r2SCAN+rVV10 run on TlPdF6 in P-1 finished: total magnetic moment per atom = 0.00 Bohr magnetons per atom
r2SCAN+U+rVV10 run on RbMnBr₃ in P6₃cm finished: total magnetic moment per atom = 0.00 Bohr magnetons per atom
r²SCAN run on In₂AsP in P4̄m2 finished: total magnetic moment per atom = 0.00 Bohr magnetons per atom
r2SCAN+rVV10 run on Li₂MgGeTe₄ in I4̄ finished: total magnetic moment per atom = 0.00 Bohr magnetons per atom
r2SCAN0 run on Mg2SiO4 in Cmc21 finished: total magnetic moment per atom = 0.00 Bohr magnetons per atom
r2SCAN+rVV10 run on Li₂(OH)I in Pnma finished: total magnetic moment per atom = 0.00 Bohr magnetons per atom
r2SCAN+U run on NiV2O6 in P21/c finished: total magnetic moment per atom = 0.00 Bohr magnetons per atom
r²SCAN run on kesterite AgCuZnSnSe₄ finished: total magnetic moment per atom = 0.00 Bohr magnetons per atom
r²SCAN run on Ba₂RuO₅ in I4mm finished: total magnetic moment per atom = 0.00 Bohr magnetons per atom
r²SCAN run on Ti4ZnN2 in Cmcm finished: total magnetic moment per atom = 0.00 Bohr magnetons per atom
r²SCAN run on Ba₂MgSn₆ in P3̄m1 finished: total magnetic moment per atom = 0.00 Bohr magnetons per atom
r2SCAN+rVV10 run on Ba₂CdS₃ in Pnma finished: total magnetic moment per atom = 0.00 Bohr magnetons per atom
r2SCAN+rVV10 run on GaAl₂Te₃ in C2/m finished: total magnetic moment per atom = 0.00 Bohr magnetons per atom
r2SCAN+rVV10 run on Te₄O₉ in R3̄ finished: total magnetic moment per atom = 0.00 Bohr magnetons per atom
r²SCAN run on Sr2CoO3 in Immm (remark: the magnetic order is undecided) finished: total magnetic moment per atom = 0.00 Bohr magnetons per atom
rev-vdW-DF2 run on TaMoSe₄ in P6̄m2 finished: total magnetic moment per atom = 0.00 Bohr magnetons per atom
r2SCAN+rVV10 run on Li₄CdIn₃ in P4̄m2 finished: total magnetic moment per atom = 0.00 Bohr magnetons per atom
r2SCAN+rVV10 run on wurtz-stannite Ag₂CdGeS₄ finished: total magnetic moment per atom = 0.00 Bohr magnetons per atom
r²SCAN run on La₈RhIr₄ in R3̄m (remark: the magnetic order is undecided) finished: total magnetic moment per atom = 0.04 Bohr magnetons per atom
HSE06 run on SrCa₃Sn₄O₁₂ in Pm finished: total magnetic moment per atom = 0.00 Bohr magnetons per atom
r2SCAN+rVV10 run on zincblende GaN in F4̄3m finished: total magnetic moment per atom = 0.00 Bohr magnetons per atom
r2SCAN+rVV10 run on ScSeS in Cmcm finished: total magnetic moment per atom = 0.00 Bohr magnetons per atom
HSE06 run on Lu₂TiO₅ in Cmcm finished: total magnetic moment per atom = 0.00 Bohr magnetons per atom
r²SCAN run on Ta6Fe7 in R-3m finished: total magnetic moment per atom = 0.00 Bohr magnetons per atom